First-principles data

[HSE06] B1 Mo1 S3 in P-3m1, no. 164: theoretical Eg = 1.8 eV
[HSE06] Ba4 Sb2 Te1 in I-42d, no. 122: theoretical Eg = 1.6 eV